Simulation summary

| crystal | case | method | remark | result |
|---|---|---|---|---|
| a free-standing (100) film of 3 cation layers cut from tetragonal (P42/nmc) Hf0.5Zr0.5O2 | indexed on a 3.6 × 3.6 × 5.2 Å cell, Hf and Zr in alternate planes, bare | r2SCAN+rVV10 | not checked against measurements; the film left that phase as it relaxed, and what it became depends on the search | surface excess energy per unit area relative to the parent crystal, averaged over both sides 1.726 J/m²; relative energy ΔE referenced to monoclinic P21/c bulk 1426.9 meV per cation; absolute difference in E_vac between the top and bottom surfaces 0.10 eV |
| free-standing HfO2 slab (parent phase: non-polar orthorhombic Pbcn, orientation: (111), cation layers: 5) | ε∥ = -1.5% (biaxial), both faces clean, (hkl) in the 4.9 × 5.7 × 5.2 Å setting | r2SCAN on r2SCAN+rVV10 geometries | not checked against measurements; the film left that phase as it relaxed, and what it became depends on the search | (E_slab − N·E_bulk)/(2A), with E_bulk at the same strain as the slab 1.261 J/m²; E − E_bulk(monoclinic P21/c, unstrained) 483.8 meV per cation; absolute difference in E_vac between the top and bottom surfaces 0.00 eV |
| slab model of the orthorhombic Pca21 ZrO2 (111) surface (free-standing, 5 cation layers) | polarization along c, fluorine substituted for oxygen 2:1 on both surfaces, 1 O replaced per surface per 46 Å² cell | LDA on r2SCAN+rVV10 geometries | not checked against measurements; includes the effect of the field from its faces' net charge; it may have no barrier to the lower form; only metastable | excess energy normalised to surface area, averaged over both sides, taking the crystal and free HF and H2O at 0 K as zero 0.672 J/m²; energy with respect to the bulk monoclinic (P21/c) phase and isolated HF and H2O molecules at 0 K 232.0 meV per cation; substitution energy per O replaced with 2 F, relative to the clean slab, with HF as reactant and H2O as by-product (negative if exothermic) -2.462 eV |